Computed values

DFT-PBEsol gives BeCN2 (I-4m2) (at 10 GPa) a wavenumber of the lowest-lying optical phonon at the Brillouin zone centre (negative if imaginary) of 351.6 1/cm.